First-principles data

r2SCAN meta-GGA run on ordered In₀.₈Ga₀.₂As (space group No. 44) finished: average volume per atom = 27.3 Å^3/atom